Relaxed structures from a DFT study of Pd at the coincidence interface of Rh(111) with β-Si3N4(0001)

They can include metastable forms and reference structures, such as a clean host or a free molecule. Learned potentials proposed many of the starting structures, and made any amorphous part.

A slab (N96PdRh125Si72), relaxed in r2SCAN with the first 67 atoms held:
294
Lattice="13.4368 0 0 -6.7184 11.6366 0 0 0 34" pbc="T T F"
N 11.208 1.063 15.329
N 2.041 1.396 15.323
N 6.912 1.42 15.329
N 4.489 4.951 15.323
N 0.187 5.293 15.323
N 8.804 5.268 15.328
N -2.246 8.872 15.328
N 6.876 9.137 15.328
N 2.033 9.157 15.329
Si 5.164 1.599 15.392
Si -1.199 2.487 15.392
Si 9.484 3.669 15.429
Si -1.53 5.523 15.445
Si 5.546 6.323 15.445
Si 2.751 7.554 15.392
Si 5.152 9.348 15.429
Si -1.201 10.26 15.429
Si -4.018 11.432 15.445
N -2.229 3.907 15.501
N 4.496 7.736 15.501
N -2.269 11.634 15.501
N 2.239 3.88 16.629
N 8.957 0.001 16.717
Si 1.521 2.249 16.732
N -0.155 2.424 16.71
N 4.697 2.535 16.71
Si 4.01 4.074 16.732
Si 1.185 5.317 16.732
N 2.175 6.682 16.71
N -4.48 7.759 16.713
Si 10.708 0.245 16.761
Si 7.87 1.396 16.761
N 9.006 2.753 16.848
Si 8.342 6.039 16.802
N 6.59 6.101 16.846
N -1.86 6.539 16.846
Si -2.683 8.087 16.802
Si 7.775 9.151 16.802
Si 1.574 9.999 16.761
N 4.597 10.22 16.848
N -0.169 10.304 16.848
N -4.733 10.638 16.846
Rh 6.217 4.757 18.527
Rh -0.51 6.887 18.527
Rh -5.709 11.633 18.527
Rh 10.272 2.327 18.563
Rh 8.904 4.658 18.646
Rh -1.767 9.263 18.646
Rh 3.595 9.336 18.563
Rh 6.298 9.356 18.646
Rh -0.433 11.614 18.563
Rh -0.466 2.344 18.696
Rh 4.921 2.306 18.696
Rh 2.261 6.99 18.696
Rh 3.647 0.03 18.823
Rh 8.957 0.001 18.842
Rh 11.728 0.05 18.779
Rh 7.529 2.376 18.779
Rh -1.799 4.586 18.823
Rh -3.114 6.835 18.813
Rh 4.869 7.025 18.823
Rh 7.474 7.038 18.813
Rh 0.896 9.214 18.779
Rh -4.362 9.404 18.813
Rh 2.267 2.317 18.878
Rh 0.871 4.637 18.878
Rh 3.578 4.686 18.878
Pd 2.338 5.562 5.732
N -2.197 3.882 6.5
N 4.459 7.766 6.51
N -2.235 11.62 6.5
N 11.183 1.034 6.699
N 2.032 1.416 6.709
N 6.946 1.408 6.69
N 4.341 4.984 6.666
N 8.772 5.294 6.699
N 0.282 5.356 6.673
N -2.247 8.784 6.699
N 1.991 9.077 6.712
N 6.917 9.162 6.725
Si 2.644 7.579 6.761
Si 5.367 1.427 6.939
Si 12.015 2.375 6.946
Si -1.322 5.335 6.933
Si 5.261 6.316 6.927
Si -1.413 10.13 6.946
Si 2.794 0.025 6.955
Si 9.536 3.911 6.953
Si 5.328 9.182 6.965
Si 1.55 9.982 8.036
Si 10.692 0.168 8.064
Si 7.938 1.392 8.052
Si 1.521 2.252 8.08
N 4.678 2.434 8.139
N 2.222 3.854 8.118
Si 3.953 4.058 8.077
Si 1.234 5.317 8.126
Si 8.243 6.141 8.056
N 6.463 6.319 8.139
N 8.955 7.742 8.095
Si -2.738 7.934 8.066
Si 7.919 9.163 8.07
N 2.238 11.611 8.071
N -0.238 2.505 8.162
N 9.019 2.818 8.157
N -2.019 6.29 8.157
N 4.665 10.178 8.18
N -0.231 10.255 8.164
N -4.428 10.578 8.17
N 2.266 6.71 8.256
N 4.482 0.002 9.561
N 11.221 0.991 9.581
N 1.963 1.402 9.592
N 6.968 1.467 9.573
Si 5.221 1.615 9.62
Si -1.218 2.43 9.631
Si 9.426 3.7 9.632
N 11.189 3.872 9.569
N 4.506 4.865 9.571
N 0.227 5.32 9.599
N 8.682 5.289 9.58
Si -1.514 5.48 9.645
Si 5.507 6.311 9.631
Si 2.722 7.605 9.636
N 4.495 7.755 9.587
N -2.212 8.748 9.585
N 1.981 9.187 9.593
N 6.966 9.216 9.594
Si 5.215 9.367 9.64
Si -1.202 10.19 9.628
Si -4 11.454 9.641
N 8.958 0.004 11.035
Si 10.702 0.182 11.025
Si 7.925 1.417 11.021
Si 1.525 2.271 11.029
N 4.709 2.456 11.043
N 2.238 3.878 11.036
Si 3.984 4.063 11.023
Si 1.208 5.306 11.036
Si 8.247 6.147 11.027
N 8.958 7.752 11.041
Si -2.735 7.944 11.03
Si 7.925 9.17 11.034
Si 1.529 10.036 11.021
N -0.229 2.449 11.05
N 8.952 2.848 11.062
N -2.017 6.333 11.065
N 6.495 6.319 11.058
N 2.238 6.733 11.067
N -0.227 10.212 11.061
N 4.712 10.216 11.068
N -4.477 10.597 11.07
N 11.213 1.024 12.472
N 1.995 1.406 12.473
N 6.942 1.444 12.469
Si 5.189 1.605 12.492
Si -1.206 2.459 12.496
Si 9.45 3.691 12.511
N -2.24 3.881 12.516
N 4.503 4.902 12.467
N 0.219 5.326 12.477
N 8.721 5.289 12.477
Si -1.531 5.492 12.522
Si 5.522 6.337 12.516
Si 2.731 7.574 12.501
N 4.483 7.757 12.524
N -2.222 8.784 12.477
N 1.998 9.177 12.475
N 6.941 9.194 12.481
Si 5.19 9.363 12.515
Si -1.204 10.218 12.509
Si -3.992 11.443 12.521
N -2.243 11.635 12.514
N 8.957 0.002 13.941
Si 10.705 0.184 13.911
Si 7.923 1.423 13.909
Si 1.524 2.269 13.909
N -0.226 2.453 13.924
N 4.707 2.458 13.922
N 2.24 3.88 13.926
Si 3.993 4.066 13.906
Si 1.203 5.306 13.911
Si 8.258 6.144 13.921
N 2.236 6.729 13.93
N -4.479 7.758 13.947
Si -2.733 7.96 13.923
Si 7.911 9.169 13.925
Si 1.523 10.033 13.911
N 8.961 2.843 13.955
N 6.509 6.317 13.961
N -2.009 6.357 13.964
N -0.226 10.221 13.956
N 4.699 10.213 13.957
N -4.501 10.598 13.965
Rh 11.618 1.544 20.849
Rh 2.249 8.556 20.85
Rh 0.89 1.524 20.922
Rh 6.286 1.527 20.851
Rh 4.947 3.885 20.922
Rh 0.877 6.217 20.921
Rh 8.921 6.185 20.914
Rh -3.104 8.508 20.913
Rh 4.916 8.554 20.949
Rh 7.617 8.569 20.913
Rh 3.631 1.54 20.979
Rh 8.952 1.556 20.958
Rh -0.479 3.837 20.979
Rh 2.238 3.872 21.032
Rh 7.598 3.891 20.963
Rh 10.287 3.852 20.952
Rh -1.786 6.184 20.962
Rh 3.565 6.249 20.979
Rh 6.25 6.205 20.964
Rh -0.454 8.508 20.964
Rh 0.889 10.849 20.957
Rh -4.467 10.873 20.963
Rh -1.767 10.855 20.953
Rh 3.593 10.857 20.961
Rh 6.292 10.863 20.966
Rh -0.441 0.771 23.133
Rh 2.244 0.773 23.149
Rh 4.942 0.772 23.14
Rh 7.616 0.775 23.129
Rh 10.303 0.767 23.128
Rh 6.266 3.104 23.134
Rh 8.947 3.104 23.144
Rh 11.637 3.083 23.143
Rh -0.449 5.42 23.149
Rh 4.921 5.428 23.148
Rh 10.289 5.416 23.131
Rh 0.89 7.746 23.134
Rh 3.574 7.767 23.14
Rh 6.268 7.768 23.129
Rh 8.957 7.752 23.093
Rh -3.122 10.074 23.131
Rh -0.45 10.068 23.144
Rh 2.234 10.079 23.129
Rh 4.938 10.086 23.145
Rh 0.886 3.099 23.166
Rh 3.585 3.09 23.167
Rh 2.244 5.433 23.165
Rh 7.595 5.434 23.152
Rh -1.791 7.733 23.152
Rh -5.806 10.091 23.155
Rh -0.458 2.318 25.312
Rh 2.241 2.321 25.339
Rh 4.934 2.315 25.312
Rh 7.611 2.316 25.323
Rh 10.294 2.318 25.305
Rh -1.798 4.643 25.324
Rh 0.894 4.646 25.338
Rh 3.58 4.65 25.337
Rh 6.268 4.643 25.323
Rh 8.953 4.648 25.319
Rh -3.144 6.972 25.298
Rh -0.443 6.977 25.323
Rh 2.241 6.987 25.311
Rh 4.925 6.983 25.323
Rh 7.614 6.986 25.297
Rh -4.472 9.298 25.3
Rh -1.789 9.3 25.32
Rh 0.9 9.304 25.324
Rh 3.584 9.31 25.304
Rh 6.272 9.305 25.32
Rh -5.828 11.635 25.324
Rh -3.129 11.627 25.324
Rh -0.444 11.628 25.304
Rh 2.239 11.63 25.312
Rh 4.924 11.635 25.324
Rh 0.894 1.548 27.476
Rh 3.587 1.544 27.479
Rh 6.271 1.544 27.472
Rh 8.954 1.545 27.47
Rh 11.64 1.551 27.471
Rh -0.455 3.874 27.481
Rh 2.239 3.876 27.492
Rh 4.926 3.875 27.475
Rh 7.612 3.878 27.477
Rh 10.298 3.877 27.475
Rh -1.791 6.205 27.46
Rh 0.896 6.205 27.474
Rh 3.584 6.209 27.479
Rh 6.272 6.202 27.46
Rh 8.956 6.206 27.46
Rh -3.139 8.528 27.462
Rh -0.449 8.528 27.479
Rh 2.243 8.533 27.471
Rh 4.927 8.532 27.475
Rh 7.617 8.529 27.463
Rh -4.483 10.858 27.462
Rh -1.791 10.856 27.476
Rh 0.899 10.858 27.471
Rh 3.581 10.862 27.472
Rh 6.271 10.859 27.478

A slab (N96PdRh125Si72), relaxed in r2SCAN with the first 67 atoms held:
294
Lattice="13.4368 0 0 -6.7184 11.6366 0 0 0 34" pbc="T T F"
N 11.208 1.063 15.329
N 2.041 1.396 15.323
N 6.912 1.42 15.329
N 4.489 4.951 15.323
N 0.187 5.293 15.323
N 8.804 5.268 15.328
N -2.246 8.872 15.328
N 6.876 9.137 15.328
N 2.033 9.157 15.329
Si 5.164 1.599 15.392
Si -1.199 2.487 15.392
Si 9.484 3.669 15.429
Si -1.53 5.523 15.445
Si 5.546 6.323 15.445
Si 2.751 7.554 15.392
Si 5.152 9.348 15.429
Si -1.201 10.26 15.429
Si -4.018 11.432 15.445
N -2.229 3.907 15.501
N 4.496 7.736 15.501
N -2.269 11.634 15.501
N 2.239 3.88 16.629
N 8.957 0.001 16.717
Si 1.521 2.249 16.732
N -0.155 2.424 16.71
N 4.697 2.535 16.71
Si 4.01 4.074 16.732
Si 1.185 5.317 16.732
N 2.175 6.682 16.71
N -4.48 7.759 16.713
Si 10.708 0.245 16.761
Si 7.87 1.396 16.761
N 9.006 2.753 16.848
Si 8.342 6.039 16.802
N 6.59 6.101 16.846
N -1.86 6.539 16.846
Si -2.683 8.087 16.802
Si 7.775 9.151 16.802
Si 1.574 9.999 16.761
N 4.597 10.22 16.848
N -0.169 10.304 16.848
N -4.733 10.638 16.846
Rh 6.217 4.757 18.527
Rh -0.51 6.887 18.527
Rh -5.709 11.633 18.527
Rh 10.272 2.327 18.563
Rh 8.904 4.658 18.646
Rh -1.767 9.263 18.646
Rh 3.595 9.336 18.563
Rh 6.298 9.356 18.646
Rh -0.433 11.614 18.563
Rh -0.466 2.344 18.696
Rh 4.921 2.306 18.696
Rh 2.261 6.99 18.696
Rh 3.647 0.03 18.823
Rh 8.957 0.001 18.842
Rh 11.728 0.05 18.779
Rh 7.529 2.376 18.779
Rh -1.799 4.586 18.823
Rh -3.114 6.835 18.813
Rh 4.869 7.025 18.823
Rh 7.474 7.038 18.813
Rh 0.896 9.214 18.779
Rh -4.362 9.404 18.813
Rh 2.267 2.317 18.878
Rh 0.871 4.637 18.878
Rh 3.578 4.686 18.878
Pd 13.12 0.009 6.27
N 4.446 0.015 6.506
N 11.243 3.794 6.489
N 4.536 7.887 6.499
N 11.194 0.959 6.749
N 1.837 1.31 6.705
N 6.935 1.409 6.702
N 4.479 5.019 6.727
N 0.23 5.285 6.68
N 8.801 5.273 6.729
N -2.258 8.807 6.686
N 2.01 9.203 6.694
N 6.981 9.42 6.725
Si -1.268 2.287 6.816
Si 5.336 9.489 6.823
Si 5.355 1.448 6.944
Si -1.35 5.265 6.938
Si 2.838 7.852 6.939
Si -1.445 10.159 6.947
Si 2.759 0.003 6.965
Si 9.564 3.88 6.955
Si 5.296 6.384 6.96
Si 1.221 5.308 8.035
Si -2.73 7.932 8.046
N 8.926 0 8.12
Si 10.656 0.158 8.148
Si 7.918 1.42 8.071
Si 1.505 2.278 8.082
N 4.644 2.428 8.14
N 2.248 3.871 8.057
Si 3.988 4.1 8.05
Si 8.265 6.151 8.064
N -2.042 6.285 8.139
N 2.308 6.729 8.132
N -4.479 7.762 8.073
Si 7.945 9.193 8.1
Si 1.511 10.032 8.064
N -0.237 2.517 8.187
N 9.032 2.804 8.169
N 6.506 6.435 8.164
N 4.61 10.174 8.238
N -0.254 10.271 8.16
N -4.378 10.57 8.214
N 4.489 0.01 9.582
N 11.204 1.014 9.609
N 1.981 1.418 9.585
N 6.956 1.489 9.584
Si 5.21 1.626 9.625
Si -1.223 2.452 9.621
Si 9.436 3.709 9.635
N -2.243 3.894 9.572
N 4.521 4.874 9.58
N 8.681 5.294 9.588
N 0.255 5.357 9.565
Si -1.497 5.5 9.623
Si 5.519 6.32 9.634
Si 2.713 7.585 9.619
N 4.477 7.744 9.583
N -2.205 8.744 9.576
N 1.949 9.169 9.582
N 6.96 9.221 9.593
Si 5.203 9.354 9.641
Si -1.213 10.192 9.635
Si -3.985 11.47 9.664
N 8.954 0 11.039
Si 10.702 0.182 11.044
Si 7.924 1.424 11.025
Si 1.524 2.278 11.026
N -0.23 2.455 11.049
N 4.703 2.462 11.05
N 2.24 3.882 11.025
Si 3.987 4.071 11.021
Si 1.204 5.302 11.015
Si 8.248 6.153 11.03
N 2.237 6.727 11.046
N -4.477 7.758 11.036
Si -2.73 7.944 11.024
Si 7.923 9.174 11.037
Si 1.523 10.031 11.024
N 8.955 2.852 11.064
N -2.004 6.34 11.057
N 6.497 6.332 11.067
N -0.23 10.212 11.062
N 4.707 10.21 11.075
N -4.481 10.605 11.078
N 4.474 0.001 12.52
N 11.214 1.024 12.483
N 1.994 1.411 12.472
N 6.942 1.446 12.472
Si 5.188 1.609 12.494
Si -1.204 2.462 12.495
Si 9.452 3.694 12.512
N -2.24 3.884 12.517
N 4.501 4.906 12.47
N 0.221 5.326 12.465
N 8.723 5.293 12.479
Si -1.529 5.494 12.514
Si 5.522 6.337 12.519
Si 2.733 7.57 12.492
N 4.482 7.756 12.521
N -2.224 8.787 12.475
N 1.994 9.17 12.471
N 6.94 9.196 12.483
Si 5.189 9.363 12.518
Si -1.207 10.22 12.512
Si -3.993 11.448 12.528
N 8.956 0 13.941
Si 10.705 0.183 13.916
Si 7.924 1.424 13.911
Si 1.523 2.271 13.909
N -0.226 2.455 13.925
N 4.707 2.459 13.924
N 2.239 3.881 13.924
Si 3.991 4.067 13.907
Si 1.2 5.306 13.905
Si 8.259 6.146 13.923
N 2.235 6.729 13.923
N -4.478 7.759 13.946
Si -2.731 7.96 13.921
Si 7.911 9.169 13.926
Si 1.523 10.03 13.91
N 8.962 2.844 13.956
N 6.509 6.319 13.964
N -2.006 6.358 13.96
N -0.226 10.221 13.955
N 4.697 10.212 13.96
N -4.503 10.599 13.968
Rh 11.618 1.544 20.849
Rh 2.249 8.556 20.85
Rh 0.89 1.524 20.922
Rh 6.286 1.527 20.851
Rh 4.947 3.885 20.922
Rh 0.877 6.217 20.921
Rh 8.921 6.185 20.914
Rh -3.104 8.508 20.913
Rh 4.916 8.554 20.949
Rh 7.617 8.569 20.913
Rh 3.631 1.54 20.979
Rh 8.952 1.556 20.958
Rh -0.479 3.837 20.979
Rh 2.238 3.872 21.032
Rh 7.598 3.891 20.963
Rh 10.287 3.852 20.952
Rh -1.786 6.184 20.962
Rh 3.564 6.249 20.979
Rh 6.25 6.205 20.964
Rh -0.454 8.508 20.964
Rh 0.889 10.849 20.957
Rh -4.467 10.873 20.963
Rh -1.767 10.855 20.953
Rh 3.593 10.857 20.961
Rh 6.292 10.863 20.966
Rh -0.441 0.771 23.133
Rh 2.244 0.773 23.149
Rh 4.942 0.772 23.14
Rh 7.616 0.775 23.129
Rh 10.303 0.767 23.128
Rh 6.266 3.104 23.133
Rh 8.947 3.104 23.144
Rh 11.637 3.083 23.143
Rh -0.449 5.42 23.149
Rh 4.921 5.428 23.148
Rh 10.289 5.416 23.131
Rh 0.89 7.746 23.134
Rh 3.574 7.767 23.14
Rh 6.268 7.768 23.129
Rh 8.957 7.752 23.093
Rh -3.122 10.074 23.131
Rh -0.45 10.068 23.144
Rh 2.234 10.079 23.129
Rh 4.938 10.086 23.145
Rh 0.886 3.099 23.166
Rh 3.585 3.09 23.167
Rh 2.244 5.433 23.165
Rh 7.595 5.434 23.152
Rh -1.791 7.733 23.152
Rh -5.806 10.091 23.155
Rh -0.458 2.318 25.312
Rh 2.241 2.321 25.338
Rh 4.934 2.316 25.312
Rh 7.611 2.316 25.323
Rh 10.294 2.318 25.304
Rh -1.798 4.643 25.324
Rh 0.894 4.646 25.338
Rh 3.58 4.65 25.336
Rh 6.268 4.643 25.323
Rh 8.953 4.648 25.319
Rh -3.144 6.972 25.298
Rh -0.443 6.977 25.323
Rh 2.241 6.987 25.311
Rh 4.925 6.983 25.323
Rh 7.614 6.986 25.297
Rh -4.472 9.298 25.3
Rh -1.79 9.3 25.32
Rh 0.9 9.304 25.324
Rh 3.584 9.31 25.304
Rh 6.272 9.305 25.32
Rh -5.828 11.635 25.324
Rh -3.129 11.627 25.324
Rh -0.444 11.628 25.304
Rh 2.239 11.63 25.312
Rh 4.924 11.635 25.324
Rh 0.895 1.548 27.476
Rh 3.587 1.544 27.479
Rh 6.271 1.544 27.472
Rh 8.954 1.545 27.47
Rh 11.64 1.551 27.471
Rh -0.455 3.874 27.481
Rh 2.239 3.876 27.492
Rh 4.926 3.875 27.475
Rh 7.612 3.878 27.477
Rh 10.298 3.877 27.475
Rh -1.791 6.205 27.46
Rh 0.896 6.205 27.474
Rh 3.584 6.209 27.479
Rh 6.272 6.202 27.46
Rh 8.956 6.206 27.46
Rh -3.139 8.528 27.462
Rh -0.449 8.528 27.479
Rh 2.243 8.533 27.471
Rh 4.927 8.532 27.475
Rh 7.617 8.529 27.463
Rh -4.483 10.858 27.462
Rh -1.791 10.856 27.476
Rh 0.899 10.858 27.471
Rh 3.581 10.862 27.472
Rh 6.271 10.859 27.478

A slab (N96PdRh125Si72), relaxed in r2SCAN with the first 67 atoms held:
294
Lattice="13.4368 0 0 -6.7184 11.6366 0 0 0 34" pbc="T T F"
N 11.208 1.063 15.329
N 2.041 1.396 15.323
N 6.912 1.42 15.329
N 4.489 4.951 15.323
N 0.187 5.293 15.323
N 8.804 5.268 15.328
N -2.246 8.872 15.328
N 6.876 9.137 15.328
N 2.033 9.157 15.329
Si 5.164 1.599 15.392
Si -1.199 2.487 15.392
Si 9.484 3.669 15.429
Si -1.53 5.523 15.445
Si 5.546 6.323 15.445
Si 2.751 7.554 15.392
Si 5.152 9.348 15.429
Si -1.201 10.26 15.429
Si -4.018 11.432 15.445
N -2.229 3.907 15.501
N 4.496 7.736 15.501
N -2.269 11.634 15.501
N 2.239 3.88 16.629
N 8.957 0.001 16.717
Si 1.521 2.249 16.732
N -0.155 2.424 16.71
N 4.697 2.535 16.71
Si 4.01 4.074 16.732
Si 1.185 5.317 16.732
N 2.175 6.682 16.71
N -4.48 7.759 16.713
Si 10.708 0.245 16.761
Si 7.87 1.396 16.761
N 9.006 2.753 16.848
Si 8.342 6.039 16.802
N 6.59 6.101 16.846
N -1.86 6.539 16.846
Si -2.683 8.087 16.802
Si 7.775 9.151 16.802
Si 1.574 9.999 16.761
N 4.597 10.22 16.848
N -0.169 10.304 16.848
N -4.733 10.638 16.846
Rh 6.217 4.757 18.527
Rh -0.51 6.887 18.527
Rh -5.709 11.633 18.527
Rh 10.272 2.327 18.563
Rh 8.904 4.658 18.646
Rh -1.767 9.263 18.646
Rh 3.595 9.336 18.563
Rh 6.298 9.356 18.646
Rh -0.433 11.614 18.563
Rh -0.466 2.344 18.696
Rh 4.921 2.306 18.696
Rh 2.261 6.99 18.696
Rh 3.647 0.03 18.823
Rh 8.957 0.001 18.842
Rh 11.728 0.05 18.779
Rh 7.529 2.376 18.779
Rh -1.799 4.586 18.823
Rh -3.114 6.835 18.813
Rh 4.869 7.025 18.823
Rh 7.474 7.038 18.813
Rh 0.896 9.214 18.779
Rh -4.362 9.404 18.813
Rh 2.267 2.317 18.878
Rh 0.871 4.637 18.878
Rh 3.578 4.686 18.878
Pd 6.887 4.156 6.268
N 4.509 0.02 6.506
N 11.097 3.883 6.488
N 4.562 7.649 6.499
N 11.175 1.037 6.678
N 2.037 1.428 6.682
N 6.936 1.634 6.702
N 4.669 4.765 6.72
N 0.161 5.261 6.724
N -2.249 8.806 6.709
N 2.106 9.133 6.725
N 6.964 9.175 6.7
Si 9.33 3.835 6.822
N 8.67 5.344 6.755
Si 5.55 6.156 6.824
Si 2.802 0.049 6.948
Si 11.95 2.416 6.93
Si 5.38 9.135 6.946
Si 5.343 1.488 6.957
Si -1.427 5.295 6.956
Si 2.878 7.742 6.952
Si -1.425 10.155 6.951
Si 10.701 0.168 8.035
Si 1.514 2.277 8.04
Si 7.939 1.438 8.081
N -0.257 2.506 8.129
N 2.241 3.879 8.065
Si 3.988 4.041 8.093
Si 1.191 5.285 8.057
N -4.465 7.788 8.128
Si -2.731 7.949 8.078
Si 7.931 9.192 8.071
Si 1.554 10.016 8.05
N 4.672 10.154 8.139
N -0.221 10.281 8.148
N 2.226 11.635 8.056
N 4.624 2.386 8.203
N 9.014 2.829 8.194
Si 8.245 6.209 8.154
N -2.091 6.293 8.172
N 6.504 6.438 8.241
N 2.318 6.667 8.153
N -4.416 10.601 8.163
N 11.227 0.98 9.564
N 1.955 1.417 9.57
N 6.956 1.456 9.583
Si -1.21 2.426 9.611
Si 9.451 3.714 9.63
N -2.227 3.876 9.573
N 4.505 4.88 9.587
N 8.711 5.307 9.616
N 0.241 5.352 9.582
Si -1.509 5.491 9.638
Si 5.499 6.335 9.644
Si 2.712 7.579 9.622
N 4.466 7.769 9.583
N -2.19 8.749 9.591
N 1.958 9.167 9.579
N 6.963 9.244 9.589
Si 5.211 9.376 9.628
Si -1.198 10.192 9.634
Si -4.006 11.47 9.638
N -2.237 11.624 9.581
Si 5.207 1.595 9.651
N 8.959 0 11.022
Si 10.705 0.184 11.014
Si 7.93 1.421 11.025
Si 1.523 2.272 11.017
N -0.229 2.446 11.04
N 2.237 3.878 11.029
Si 3.983 4.069 11.029
Si 1.202 5.3 11.023
N -4.479 7.763 11.049
Si -2.731 7.945 11.034
Si 7.922 9.181 11.032
Si 1.529 10.032 11.02
N 4.705 2.457 11.061
N 8.958 2.852 11.061
Si 8.244 6.156 11.052
N -2.01 6.338 11.068
N 6.489 6.334 11.078
N 2.234 6.726 11.05
N -0.222 10.214 11.063
N 4.705 10.215 11.059
N -4.481 10.609 11.065
N 4.478 0 12.52
N 11.213 1.024 12.465
N 1.995 1.409 12.467
N 6.946 1.445 12.472
Si 5.191 1.607 12.502
Si -1.205 2.46 12.488
Si 9.451 3.692 12.512
N -2.24 3.883 12.517
N 4.498 4.905 12.475
N 0.22 5.324 12.472
N 8.72 5.291 12.49
Si -1.53 5.493 12.52
Si 5.52 6.338 12.526
Si 2.732 7.571 12.494
N 4.48 7.758 12.521
N -2.221 8.788 12.479
N 1.997 9.172 12.47
N 6.938 9.202 12.479
Si 5.187 9.365 12.51
Si -1.203 10.22 12.512
Si -3.991 11.447 12.52
N 8.958 0.001 13.937
Si 10.707 0.186 13.907
Si 7.926 1.423 13.911
Si 1.522 2.268 13.905
N -0.228 2.451 13.92
N 4.708 2.459 13.927
N 2.238 3.879 13.926
Si 3.99 4.066 13.91
Si 1.201 5.305 13.907
Si 8.257 6.148 13.929
N 2.234 6.729 13.924
N -4.48 7.76 13.949
Si -2.733 7.96 13.924
Si 7.909 9.172 13.923
Si 1.525 10.031 13.909
N 8.963 2.842 13.957
N 6.508 6.321 13.968
N -2.008 6.358 13.964
N -0.224 10.221 13.956
N 4.698 10.213 13.955
N -4.502 10.601 13.963
Rh 11.618 1.544 20.849
Rh 2.249 8.556 20.85
Rh 0.89 1.524 20.922
Rh 6.286 1.527 20.85
Rh 4.947 3.885 20.922
Rh 0.877 6.217 20.921
Rh 8.921 6.185 20.914
Rh -3.104 8.508 20.913
Rh 4.916 8.554 20.949
Rh 7.617 8.569 20.913
Rh 3.631 1.54 20.979
Rh 8.952 1.556 20.958
Rh -0.479 3.837 20.979
Rh 2.238 3.872 21.032
Rh 7.598 3.89 20.963
Rh 10.287 3.852 20.952
Rh -1.786 6.184 20.962
Rh 3.565 6.249 20.979
Rh 6.25 6.205 20.963
Rh -0.454 8.508 20.964
Rh 0.889 10.849 20.957
Rh -4.467 10.873 20.963
Rh -1.767 10.855 20.953
Rh 3.593 10.857 20.961
Rh 6.292 10.863 20.966
Rh -0.441 0.771 23.133
Rh 2.244 0.773 23.149
Rh 4.942 0.772 23.14
Rh 7.616 0.775 23.129
Rh 10.303 0.767 23.128
Rh 6.266 3.104 23.134
Rh 8.947 3.104 23.144
Rh 11.637 3.083 23.143
Rh -0.449 5.42 23.149
Rh 4.921 5.428 23.148
Rh 10.289 5.416 23.131
Rh 0.89 7.746 23.134
Rh 3.574 7.767 23.14
Rh 6.268 7.768 23.129
Rh 8.957 7.752 23.093
Rh -3.122 10.074 23.131
Rh -0.45 10.067 23.144
Rh 2.234 10.079 23.129
Rh 4.938 10.086 23.145
Rh 0.886 3.099 23.166
Rh 3.585 3.09 23.167
Rh 2.244 5.433 23.165
Rh 7.595 5.434 23.152
Rh -1.791 7.733 23.152
Rh -5.806 10.091 23.155
Rh -0.458 2.318 25.312
Rh 2.241 2.321 25.338
Rh 4.934 2.315 25.312
Rh 7.611 2.316 25.323
Rh 10.294 2.318 25.304
Rh -1.798 4.643 25.324
Rh 0.894 4.646 25.338
Rh 3.58 4.65 25.337
Rh 6.268 4.643 25.323
Rh 8.953 4.648 25.319
Rh -3.144 6.972 25.298
Rh -0.443 6.977 25.323
Rh 2.241 6.987 25.311
Rh 4.925 6.983 25.323
Rh 7.614 6.986 25.297
Rh -4.472 9.298 25.3
Rh -1.789 9.3 25.32
Rh 0.9 9.304 25.324
Rh 3.584 9.31 25.304
Rh 6.272 9.305 25.32
Rh -5.828 11.635 25.324
Rh -3.129 11.627 25.324
Rh -0.444 11.628 25.304
Rh 2.239 11.63 25.312
Rh 4.924 11.635 25.324
Rh 0.894 1.548 27.476
Rh 3.587 1.544 27.479
Rh 6.271 1.544 27.472
Rh 8.954 1.545 27.47
Rh 11.64 1.551 27.471
Rh -0.455 3.874 27.481
Rh 2.239 3.876 27.492
Rh 4.926 3.875 27.475
Rh 7.612 3.878 27.477
Rh 10.298 3.877 27.475
Rh -1.791 6.205 27.46
Rh 0.896 6.205 27.474
Rh 3.584 6.209 27.479
Rh 6.272 6.202 27.46
Rh 8.956 6.206 27.46
Rh -3.139 8.528 27.462
Rh -0.449 8.528 27.479
Rh 2.243 8.533 27.471
Rh 4.927 8.532 27.475
Rh 7.617 8.529 27.463
Rh -4.483 10.858 27.462
Rh -1.791 10.856 27.476
Rh 0.899 10.858 27.471
Rh 3.581 10.862 27.472
Rh 6.271 10.859 27.478
